Relaxed structures from a DFT study of Sn on Ag's site at the 1/2⟨110⟩ edge dislocation in Ag (Fm-3m)

They can include metastable forms and reference structures, such as a clean host or a free molecule. Learned potentials proposed many of the starting structures, and made any amorphous part.

The defect in the dipole's cell (Ag743Sn), relaxed in PBEsol with the first 502 atoms held:
744
Lattice="44.7243 0 0 0.0742 28.0606 2.4825 0 0 9.93" pbc="T T T"
Ag 17.828 1.309 0.727
Ag 14.84 1.382 0.706
Ag 21.371 8.113 0.733
Ag 26.768 0.944 0.816
Ag 29.738 0.881 0.825
Ag 32.713 0.858 0.827
Ag 35.686 0.871 0.828
Ag 38.652 0.923 0.821
Ag 41.619 1.02 0.801
Ag 23.794 1.052 0.793
Ag 20.813 1.187 0.76
Ag 2.205 8.219 0.763
Ag 18.615 8.267 0.823
Ag 4.942 8.344 0.886
Ag 15.89 8.344 0.969
Ag 7.666 8.354 1.034
Ag 10.408 8.318 1.119
Ag 13.159 8.323 1.093
Ag 7.291 3.689 1.427
Ag 10.323 3.689 1.405
Ag 13.361 3.683 1.412
Ag 16.388 3.652 1.448
Ag 22.384 3.413 1.539
Ag 1.283 3.509 1.516
Ag 19.396 3.549 1.497
Ag 4.277 3.631 1.471
Ag 28.517 10.221 1.529
Ag 31.339 10.193 1.513
Ag 34.165 10.188 1.512
Ag 36.99 10.206 1.524
Ag 39.812 10.262 1.542
Ag 28.304 3.215 1.581
Ag 31.247 3.175 1.585
Ag 34.188 3.17 1.587
Ag 37.128 3.201 1.586
Ag 25.353 3.294 1.567
Ag 40.073 3.27 1.574
Ag 43.03 3.377 1.551
Ag 25.702 10.288 1.553
Ag 22.903 10.407 1.585
Ag 42.62 10.367 1.566
Ag 20.121 10.562 1.635
Ag 39.712 17.345 1.584
Ag 25.831 17.373 1.585
Ag 17.342 10.686 1.708
Ag 23.053 17.515 1.652
Ag 20.268 17.665 1.696
Ag 17.464 17.769 1.726
Ag 14.562 10.723 1.789
Ag 8.808 5.973 2.09
Ag 11.844 5.965 2.076
Ag 14.892 5.957 2.115
Ag 32.773 19.72 2.148
Ag 17.975 5.896 2.209
Ag 5.738 5.956 2.161
Ag 30.025 19.703 2.204
Ag 35.52 19.691 2.205
Ag 41.464 5.625 2.344
Ag 23.972 5.651 2.331
Ag 44.409 5.737 2.311
Ag 21.005 5.773 2.288
Ag 2.676 5.865 2.253
Ag 32.761 12.556 2.338
Ag 27.299 19.698 2.344
Ag 38.246 19.675 2.345
Ag 29.819 5.511 2.363
Ag 32.726 5.492 2.366
Ag 35.631 5.503 2.367
Ag 38.542 5.545 2.361
Ag 26.904 5.562 2.354
Ag 27.154 12.611 2.386
Ag 29.958 12.569 2.353
Ag 35.565 12.558 2.35
Ag 38.371 12.588 2.378
Ag 24.356 12.707 2.422
Ag 41.173 12.672 2.41
Ag 21.567 12.853 2.458
Ag 18.78 12.996 2.5
Ag 24.57 19.807 2.48
Ag 40.269 26.726 2.541
Ag 25.29 26.754 2.535
Ag 22.306 26.885 2.501
Ag 19.326 27.015 2.471
Ag 16.354 27.112 2.452
Ag 15.985 13.076 2.55
Ag 21.801 19.961 2.551
Ag 18.983 20.08 2.573
Ag 31.277 26.631 2.572
Ag 34.289 26.625 2.573
Ag 37.287 26.649 2.564
Ag 28.276 26.666 2.561
Ag 19.32 1.252 3.226
Ag 13.339 1.399 3.183
Ag 16.335 1.353 3.197
Ag 31.307 7.837 3.17
Ag 34.17 7.833 3.171
Ag 25.595 7.933 3.179
Ag 28.447 7.867 3.174
Ag 37.033 7.854 3.174
Ag 39.893 7.911 3.177
Ag 22.768 8.042 3.195
Ag 42.737 8.008 3.181
Ag 0.821 8.142 3.21
Ag 28.582 14.949 3.192
Ag 31.373 14.935 3.154
Ag 34.161 14.929 3.153
Ag 36.953 14.933 3.188
Ag 25.787 15.014 3.243
Ag 39.749 14.986 3.238
Ag 28.253 0.907 3.305
Ag 31.225 0.865 3.309
Ag 34.2 0.86 3.31
Ag 37.169 0.891 3.308
Ag 25.282 0.993 3.289
Ag 40.134 0.966 3.295
Ag 22.304 1.118 3.26
Ag 43.105 1.082 3.269
Ag 19.987 8.192 3.252
Ag 3.578 8.291 3.299
Ag 22.998 15.146 3.287
Ag 20.211 15.298 3.324
Ag 17.251 8.322 3.375
Ag 6.304 8.363 3.445
Ag 17.415 15.407 3.36
Ag 20.63 22.358 3.43
Ag 17.692 22.455 3.404
Ag 14.527 8.338 3.522
Ag 23.609 22.231 3.481
Ag 9.034 8.334 3.572
Ag 11.785 8.315 3.603
Ag 26.657 22.117 3.568
Ag 38.895 22.092 3.571
Ag 29.737 22.073 3.653
Ag 32.779 22.068 3.678
Ag 35.819 22.06 3.653
Ag 5.781 3.67 3.93
Ag 8.806 3.692 3.894
Ag 11.843 3.686 3.887
Ag 14.876 3.675 3.91
Ag 32.771 17.316 3.92
Ag 35.542 17.3 3.949
Ag 23.871 3.349 4.037
Ag 41.549 3.32 4.047
Ag 44.516 3.442 4.017
Ag 20.892 3.481 4.002
Ag 2.778 3.575 3.977
Ag 17.894 3.609 3.955
Ag 27.108 10.249 4.022
Ag 29.928 10.204 4.002
Ag 32.752 10.188 3.993
Ag 35.578 10.193 3.999
Ag 38.402 10.228 4.015
Ag 24.3 10.341 4.05
Ag 41.218 10.309 4.035
Ag 27.222 17.332 4.026
Ag 30.001 17.311 3.951
Ag 38.321 17.31 4.025
Ag 26.83 3.249 4.058
Ag 29.776 3.19 4.066
Ag 32.718 3.168 4.068
Ag 35.658 3.181 4.069
Ag 38.599 3.23 4.064
Ag 44.016 10.436 4.065
Ag 21.511 10.482 4.09
Ag 24.442 17.438 4.104
Ag 18.733 10.634 4.151
Ag 15.952 10.715 4.233
Ag 21.663 17.594 4.159
Ag 18.868 17.723 4.195
Ag 22.225 24.591 4.223
Ag 19.252 24.716 4.192
Ag 13.175 10.72 4.3
Ag 31.262 24.349 4.346
Ag 34.299 24.343 4.347
Ag 28.23 24.369 4.316
Ag 37.328 24.352 4.319
Ag 25.218 24.456 4.268
Ag 16.433 5.937 4.64
Ag 7.278 5.972 4.6
Ag 10.327 5.968 4.559
Ag 13.363 5.963 4.571
Ag 31.397 19.716 4.645
Ag 34.149 19.71 4.645
Ag 19.499 5.839 4.736
Ag 4.199 5.92 4.693
Ag 28.363 5.532 4.842
Ag 31.273 5.498 4.847
Ag 34.178 5.494 4.849
Ag 37.086 5.52 4.848
Ag 25.441 5.602 4.827
Ag 40.001 5.581 4.837
Ag 22.495 5.708 4.795
Ag 42.932 5.678 4.812
Ag 1.173 5.801 4.769
Ag 31.359 12.56 4.825
Ag 34.163 12.555 4.823
Ag 36.968 12.568 4.845
Ag 28.661 19.69 4.751
Ag 36.885 19.673 4.752
Ag 28.556 12.584 4.85
Ag 39.773 12.623 4.877
Ag 25.754 12.651 4.886
Ag 22.96 12.776 4.922
Ag 25.937 19.738 4.901
Ag 17.839 27.069 4.942
Ag 20.174 12.93 4.96
Ag 17.383 13.045 5.007
Ag 23.192 19.886 5.006
Ag 20.397 20.026 5.048
Ag 26.782 26.703 5.033
Ag 38.779 26.68 5.037
Ag 23.798 26.817 5.001
Ag 20.815 26.952 4.968
Ag 29.774 26.643 5.051
Ag 32.783 26.625 5.056
Ag 35.791 26.632 5.053
Ag 32.767 14.932 5.63
Ag 35.556 14.927 5.65
Ag 20.813 1.187 5.725
Ag 17.828 1.309 5.692
Ag 14.84 1.382 5.671
Ag 29.877 7.848 5.654
Ag 32.739 7.832 5.652
Ag 35.602 7.84 5.655
Ag 27.019 7.895 5.659
Ag 38.464 7.878 5.658
Ag 24.177 7.982 5.667
Ag 41.318 7.954 5.66
Ag 21.371 8.113 5.698
Ag 44.147 8.07 5.673
Ag 2.206 8.219 5.728
Ag 29.979 14.938 5.652
Ag 38.352 14.95 5.695
Ag 27.184 14.973 5.7
Ag 24.391 15.073 5.749
Ag 26.768 0.944 5.781
Ag 29.738 0.881 5.79
Ag 32.713 0.858 5.792
Ag 35.686 0.87 5.793
Ag 38.651 0.923 5.786
Ag 41.619 1.02 5.766
Ag 23.794 1.052 5.758
Ag 18.615 8.267 5.788
Ag 21.605 15.224 5.789
Ag 18.814 15.36 5.824
Ag 4.942 8.344 5.851
Ag 15.89 8.344 5.934
Ag 22.113 22.297 5.934
Ag 19.157 22.411 5.897
Ag 7.666 8.354 5.999
Ag 25.123 22.168 6.002
Ag 10.408 8.318 6.084
Ag 13.159 8.323 6.058
Ag 28.201 22.086 6.099
Ag 37.353 22.067 6.1
Ag 31.261 22.07 6.155
Ag 34.295 22.064 6.155
Ag 4.277 3.631 6.436
Ag 7.291 3.689 6.392
Ag 10.324 3.689 6.37
Ag 13.361 3.683 6.378
Ag 16.388 3.652 6.413
Ag 31.386 17.315 6.411
Ag 34.156 17.31 6.41
Ag 28.304 3.215 6.546
Ag 25.353 3.294 6.532
Ag 40.073 3.27 6.54
Ag 22.384 3.413 6.504
Ag 43.03 3.377 6.516
Ag 1.283 3.509 6.481
Ag 19.396 3.549 6.462
Ag 28.517 10.221 6.494
Ag 31.34 10.193 6.478
Ag 34.165 10.188 6.477
Ag 36.99 10.206 6.489
Ag 25.702 10.289 6.518
Ag 39.812 10.262 6.507
Ag 42.62 10.367 6.531
Ag 28.612 17.314 6.467
Ag 36.931 17.296 6.466
Ag 39.712 17.345 6.549
Ag 25.831 17.373 6.55
Ag 31.247 3.175 6.55
Ag 34.188 3.17 6.552
Ag 37.128 3.201 6.55
Ag 22.903 10.407 6.55
Ag 20.121 10.562 6.6
Ag 23.053 17.515 6.617
Ag 17.343 10.687 6.673
Ag 20.268 17.665 6.661
Ag 17.464 17.769 6.691
Ag 23.719 24.522 6.727
Ag 20.736 24.657 6.689
Ag 17.773 24.765 6.664
Ag 14.563 10.723 6.754
Ag 32.781 24.347 6.833
Ag 35.816 24.342 6.819
Ag 26.722 24.403 6.775
Ag 29.744 24.354 6.817
Ag 38.835 24.379 6.779
Ag 11.843 5.965 7.041
Ag 5.738 5.956 7.126
Ag 8.807 5.973 7.055
Ag 14.893 5.957 7.08
Ag 32.773 19.72 7.113
Ag 2.676 5.865 7.218
Ag 17.974 5.896 7.174
Ag 30.026 19.703 7.169
Ag 35.52 19.691 7.17
Ag 29.819 5.511 7.328
Ag 32.726 5.492 7.331
Ag 35.631 5.503 7.332
Ag 38.542 5.546 7.326
Ag 26.904 5.562 7.319
Ag 41.464 5.625 7.309
Ag 23.972 5.651 7.296
Ag 44.409 5.737 7.276
Ag 21.005 5.773 7.252
Ag 29.958 12.569 7.318
Ag 32.761 12.556 7.303
Ag 35.565 12.558 7.314
Ag 38.371 12.589 7.343
Ag 27.299 19.698 7.309
Ag 38.246 19.675 7.31
Ag 27.154 12.611 7.351
Ag 24.356 12.707 7.386
Ag 41.173 12.673 7.375
Ag 21.567 12.853 7.423
Ag 24.57 19.807 7.445
Ag 19.326 27.015 7.436
Ag 16.354 27.112 7.416
Ag 18.78 12.996 7.465
Ag 15.985 13.076 7.515
Ag 21.801 19.961 7.516
Ag 18.983 20.08 7.538
Ag 31.277 26.631 7.537
Ag 34.289 26.625 7.538
Ag 37.287 26.649 7.529
Ag 28.276 26.666 7.526
Ag 40.269 26.726 7.506
Ag 25.29 26.754 7.5
Ag 22.306 26.885 7.466
Ag 13.339 1.398 8.148
Ag 31.307 7.837 8.135
Ag 34.17 7.833 8.136
Ag 25.595 7.933 8.144
Ag 28.447 7.867 8.139
Ag 37.033 7.854 8.139
Ag 39.893 7.911 8.141
Ag 42.737 8.008 8.146
Ag 31.374 14.934 8.119
Ag 34.161 14.929 8.118
Ag 22.304 1.118 8.225
Ag 43.105 1.082 8.234
Ag 19.32 1.252 8.191
Ag 16.335 1.353 8.162
Ag 22.768 8.043 8.16
Ag 0.821 8.142 8.175
Ag 19.987 8.192 8.217
Ag 28.582 14.949 8.157
Ag 36.954 14.932 8.153
Ag 25.787 15.014 8.208
Ag 39.749 14.986 8.203
Ag 28.253 0.907 8.27
Ag 31.225 0.865 8.274
Ag 34.2 0.86 8.275
Ag 37.169 0.891 8.273
Ag 25.282 0.993 8.254
Ag 40.134 0.966 8.26
Ag 3.578 8.291 8.264
Ag 17.251 8.322 8.34
Ag 22.998 15.146 8.252
Ag 20.211 15.298 8.289
Ag 17.414 15.407 8.325
Ag 6.304 8.363 8.41
Ag 23.609 22.231 8.445
Ag 20.63 22.358 8.395
Ag 17.692 22.455 8.369
Ag 9.034 8.333 8.537
Ag 14.527 8.338 8.487
Ag 26.657 22.117 8.533
Ag 38.895 22.092 8.536
Ag 11.785 8.315 8.568
Ag 29.736 22.073 8.618
Ag 32.778 22.068 8.644
Ag 35.819 22.06 8.618
Ag 2.778 3.575 8.942
Ag 17.894 3.609 8.92
Ag 5.782 3.67 8.895
Ag 8.805 3.692 8.86
Ag 11.843 3.686 8.852
Ag 14.877 3.675 8.874
Ag 30 17.311 8.915
Ag 32.771 17.316 8.884
Ag 35.542 17.3 8.913
Ag 26.83 3.249 9.023
Ag 29.776 3.19 9.031
Ag 32.718 3.168 9.033
Ag 35.658 3.181 9.034
Ag 38.599 3.23 9.029
Ag 23.871 3.349 9.002
Ag 41.55 3.319 9.012
Ag 44.516 3.442 8.982
Ag 20.893 3.481 8.967
Ag 27.108 10.249 8.987
Ag 29.928 10.204 8.967
Ag 32.752 10.188 8.958
Ag 35.578 10.193 8.964
Ag 38.402 10.228 8.98
Ag 24.3 10.341 9.015
Ag 41.218 10.309 9
Ag 44.016 10.436 9.03
Ag 27.222 17.332 8.99
Ag 38.321 17.309 8.989
Ag 21.51 10.483 9.055
Ag 18.732 10.634 9.116
Ag 24.442 17.438 9.068
Ag 21.663 17.594 9.123
Ag 15.952 10.715 9.198
Ag 18.868 17.723 9.159
Ag 25.218 24.456 9.233
Ag 22.225 24.591 9.188
Ag 19.252 24.716 9.157
Ag 13.175 10.721 9.265
Ag 31.262 24.349 9.311
Ag 34.3 24.343 9.312
Ag 28.231 24.369 9.281
Ag 37.328 24.352 9.284
Ag 10.328 5.968 9.524
Ag 13.363 5.963 9.535
Ag 16.434 5.937 9.606
Ag 7.278 5.973 9.566
Ag 31.397 19.716 9.609
Ag 34.149 19.71 9.609
Ag 1.173 5.801 9.734
Ag 19.5 5.839 9.701
Ag 4.199 5.92 9.658
Ag 28.661 19.69 9.715
Ag 36.885 19.673 9.716
Ag 28.363 5.532 9.807
Ag 31.273 5.498 9.812
Ag 34.178 5.494 9.814
Ag 37.086 5.52 9.813
Ag 25.441 5.602 9.792
Ag 40.001 5.581 9.802
Ag 22.495 5.708 9.76
Ag 42.932 5.678 9.777
Ag 28.556 12.584 9.816
Ag 31.36 12.56 9.79
Ag 34.163 12.555 9.788
Ag 36.968 12.568 9.81
Ag 39.773 12.623 9.842
Ag 25.754 12.651 9.851
Ag 22.961 12.776 9.887
Ag 20.174 12.93 9.925
Ag 25.937 19.739 9.865
Ag 20.815 26.952 9.932
Ag 17.839 27.069 9.906
Ag 17.383 13.045 9.972
Ag 23.192 19.886 9.97
Ag 20.397 20.026 10.012
Ag 29.774 26.643 10.015
Ag 32.783 26.625 10.02
Ag 35.791 26.632 10.017
Ag 26.782 26.703 9.997
Ag 38.779 26.68 10.001
Ag 23.798 26.817 9.965
Ag 29.877 7.848 10.619
Ag 32.739 7.832 10.617
Ag 35.602 7.84 10.62
Ag 27.019 7.895 10.624
Ag 38.464 7.878 10.623
Ag 24.177 7.982 10.632
Ag 41.318 7.954 10.625
Ag 44.147 8.07 10.638
Ag 29.979 14.938 10.616
Ag 32.767 14.932 10.595
Ag 35.557 14.928 10.613
Ag 38.352 14.95 10.66
Ag 27.184 14.973 10.664
Ag 24.391 15.073 10.713
Ag 21.605 15.224 10.753
Ag 18.814 15.36 10.788
Ag 22.113 22.297 10.898
Ag 19.158 22.411 10.861
Ag 25.123 22.168 10.966
Ag 28.2 22.085 11.064
Ag 31.261 22.07 11.119
Ag 34.295 22.064 11.119
Ag 37.354 22.067 11.065
Ag 28.612 17.314 11.432
Ag 31.387 17.315 11.375
Ag 34.156 17.31 11.374
Ag 36.93 17.296 11.43
Ag 17.773 24.765 11.628
Ag 26.722 24.403 11.739
Ag 38.835 24.379 11.743
Ag 23.719 24.522 11.691
Ag 20.736 24.657 11.653
Ag 32.781 24.346 11.797
Ag 35.816 24.342 11.783
Ag 29.744 24.354 11.781
Ag 2.85 1.28 0.739
Ag 5.831 1.373 0.711
Ag 8.823 1.409 0.699
Ag 11.835 1.409 0.698
Ag 44.593 1.15 0.771
Ag 0.685 10.513 1.605
Ag 42.487 17.479 1.65
Ag 3.462 10.656 1.669
Ag 0.545 17.631 1.695
Ag 3.343 17.738 1.731
Ag 14.649 17.823 1.746
Ag 6.243 10.728 1.753
Ag 9.02 10.727 1.819
Ag 11.79 10.718 1.833
Ag 6.173 17.786 1.768
Ag 9.007 17.834 1.767
Ag 11.827 17.844 1.759
Ag 43.964 12.809 2.443
Ag 4.471 27.095 2.45
Ag 7.437 27.16 2.439
Ag 10.411 27.18 2.444
Ag 13.385 27.164 2.446
Ag 2.027 12.959 2.483
Ag 4.818 13.061 2.532
Ag 40.973 19.775 2.482
Ag 43.247 26.85 2.509
Ag 1.499 26.985 2.478
Ag 7.613 13.099 2.581
Ag 10.403 13.103 2.607
Ag 13.192 13.098 2.594
Ag 43.738 19.927 2.556
Ag 1.826 20.054 2.578
Ag 4.669 20.14 2.605
Ag 7.569 20.188 2.608
Ag 10.427 20.204 2.588
Ag 13.283 20.193 2.585
Ag 16.138 20.155 2.579
Ag 1.361 1.216 3.237
Ag 4.341 1.331 3.205
Ag 7.324 1.395 3.184
Ag 10.327 1.41 3.179
Ag 42.539 15.106 3.279
Ag 0.601 15.259 3.316
Ag 3.395 15.381 3.356
Ag 6.198 15.446 3.395
Ag 9.003 15.474 3.415
Ag 11.808 15.476 3.414
Ag 14.613 15.458 3.393
Ag 0.184 22.328 3.437
Ag 3.122 22.435 3.404
Ag 6.053 22.512 3.387
Ag 8.973 22.543 3.386
Ag 11.878 22.543 3.391
Ag 14.78 22.515 3.395
Ag 41.936 22.198 3.487
Ag 2.074 10.59 4.116
Ag 41.1 17.404 4.102
Ag 4.852 10.707 4.192
Ag 43.877 17.556 4.156
Ag 1.944 17.694 4.196
Ag 4.757 17.784 4.228
Ag 7.587 17.83 4.246
Ag 10.415 17.845 4.246
Ag 13.239 17.836 4.235
Ag 16.058 17.8 4.219
Ag 43.322 24.558 4.232
Ag 1.57 24.687 4.197
Ag 4.527 24.788 4.165
Ag 7.476 24.848 4.157
Ag 16.3 24.805 4.176
Ag 10.418 24.869 4.168
Ag 13.358 24.856 4.172
Ag 7.633 10.736 4.273
Ag 10.405 10.72 4.316
Ag 40.335 24.428 4.274
Ag 42.569 12.735 4.908
Ag 0.632 12.885 4.944
Ag 39.607 19.71 4.902
Ag 2.989 27.041 4.944
Ag 5.955 27.129 4.923
Ag 14.871 27.144 4.93
Ag 8.921 27.172 4.922
Ag 11.897 27.175 4.928
Ag 3.421 13.018 4.989
Ag 6.216 13.089 5.042
Ag 42.349 19.851 5.01
Ag 41.757 26.785 5.008
Ag 44.737 26.917 4.976
Ag 9.01 13.103 5.081
Ag 11.799 13.099 5.087
Ag 14.589 13.09 5.057
Ag 0.416 19.993 5.052
Ag 3.249 20.101 5.061
Ag 17.564 20.122 5.059
Ag 6.118 20.168 5.063
Ag 8.994 20.198 5.066
Ag 11.854 20.2 5.068
Ag 14.712 20.177 5.064
Ag 44.595 1.148 5.736
Ag 2.851 1.28 5.702
Ag 5.831 1.374 5.674
Ag 8.823 1.409 5.662
Ag 11.834 1.407 5.663
Ag 41.144 15.037 5.742
Ag 43.929 15.181 5.78
Ag 1.994 15.326 5.816
Ag 4.794 15.422 5.857
Ag 16.015 15.438 5.859
Ag 7.603 15.465 5.888
Ag 10.409 15.475 5.898
Ag 13.213 15.467 5.888
Ag 43.432 22.263 5.941
Ag 1.661 22.382 5.897
Ag 4.591 22.474 5.866
Ag 7.512 22.526 5.857
Ag 10.422 22.543 5.868
Ag 13.325 22.532 5.876
Ag 16.234 22.489 5.88
Ag 40.425 22.137 6.006
Ag 0.684 10.511 6.57
Ag 3.462 10.657 6.633
Ag 42.486 17.477 6.614
Ag 6.002 24.826 6.638
Ag 8.942 24.862 6.642
Ag 6.243 10.729 6.716
Ag 0.542 17.627 6.658
Ag 3.345 17.741 6.69
Ag 6.171 17.804 6.712
Ag 9.005 17.837 6.725
Ag 11.831 17.84 6.723
Ag 14.65 17.821 6.711
Ag 41.832 24.489 6.734
Ag 0.09 24.623 6.695
Ag 3.055 24.741 6.66
Ag 14.827 24.834 6.655
Ag 11.885 24.865 6.653
Ag 9.02 10.727 6.784
Ag 11.791 10.716 6.798
Ag 43.964 12.808 7.408
Ag 2.025 12.957 7.447
Ag 40.974 19.774 7.447
Ag 1.504 26.981 7.441
Ag 4.473 27.093 7.415
Ag 7.436 27.158 7.404
Ag 10.407 27.177 7.407
Ag 13.384 27.163 7.411
Ag 4.818 13.059 7.497
Ag 7.614 13.097 7.546
Ag 43.739 19.924 7.519
Ag 1.827 20.05 7.538
Ag 4.671 20.138 7.519
Ag 7.569 20.186 7.521
Ag 10.426 20.199 7.547
Ag 13.283 20.191 7.548
Ag 16.138 20.154 7.544
Ag 43.249 26.849 7.474
Ag 10.406 13.1 7.571
Ag 13.193 13.097 7.559
Ag 10.328 1.412 8.145
Ag 1.359 1.217 8.203
Ag 4.339 1.335 8.171
Ag 7.325 1.399 8.15
Ag 42.538 15.106 8.245
Ag 0.598 15.258 8.281
Ag 3.39 15.375 8.317
Ag 6.052 22.53 8.327
Ag 8.974 22.545 8.342
Ag 6.199 15.44 8.355
Ag 9.009 15.466 8.377
Ag 11.811 15.473 8.378
Ag 14.613 15.457 8.358
Ag 0.189 22.325 8.399
Ag 3.121 22.438 8.36
Ag 11.873 22.54 8.355
Ag 14.778 22.514 8.359
Ag 41.937 22.197 8.451
Ag 2.073 10.589 9.081
Ag 41.099 17.404 9.067
Ag 43.874 17.555 9.122
Ag 4.527 24.795 9.133
Ag 16.299 24.805 9.14
Ag 7.474 24.856 9.125
Ag 10.415 24.869 9.131
Ag 13.355 24.853 9.136
Ag 4.852 10.703 9.156
Ag 7.633 10.732 9.238
Ag 1.939 17.69 9.157
Ag 4.746 17.756 9.18
Ag 7.6 17.802 9.199
Ag 10.42 17.841 9.207
Ag 13.24 17.834 9.201
Ag 16.058 17.8 9.184
Ag 40.336 24.427 9.238
Ag 43.326 24.556 9.195
Ag 1.573 24.687 9.16
Ag 10.406 10.719 9.28
Ag 42.57 12.736 9.874
Ag 0.633 12.885 9.909
Ag 39.607 19.71 9.867
Ag 44.738 26.917 9.94
Ag 2.987 27.045 9.909
Ag 5.954 27.138 9.889
Ag 14.87 27.142 9.894
Ag 8.922 27.176 9.887
Ag 11.896 27.175 9.892
Ag 3.421 13.015 9.954
Ag 6.216 13.08 10.006
Ag 9.01 13.099 10.046
Ag 14.588 13.092 10.023
Ag 42.349 19.851 9.974
Ag 0.412 19.993 10.017
Ag 3.226 20.101 10.026
Ag 17.563 20.122 10.024
Sn 6.12 20.172 10.029
Ag 9.019 20.198 10.031
Ag 11.858 20.2 10.032
Ag 14.712 20.177 10.029
Ag 41.759 26.784 9.972
Ag 11.798 13.1 10.052
Ag 41.145 15.038 10.707
Ag 43.932 15.184 10.746
Ag 1.996 15.326 10.782
Ag 4.795 15.414 10.821
Ag 16.014 15.439 10.825
Ag 4.569 22.5 10.847
Ag 10.427 22.547 10.836
Ag 13.327 22.533 10.839
Ag 16.235 22.489 10.845
Ag 7.529 22.553 10.837
Ag 7.602 15.457 10.853
Ag 10.407 15.475 10.864
Ag 13.21 15.47 10.853
Ag 43.431 22.263 10.904
Ag 1.655 22.385 10.866
Ag 40.426 22.137 10.971
Ag 3.044 24.749 11.63
Ag 6.001 24.831 11.608
Ag 14.828 24.835 11.62
Ag 8.951 24.87 11.612
Ag 11.889 24.867 11.618
Ag 41.832 24.489 11.699
Ag 0.086 24.625 11.661
